Computed values

Formula; System; Method; Remark; Share of sites whose stable charge is -1 [%]
interstitial H in loosely packed, low-density amorphous InGaZnO₄ (5.53 g/cm³); 32 sampled sites that can trap electrons, Fermi level at the conduction band minimum; HISS; a learned potential made the glass; 9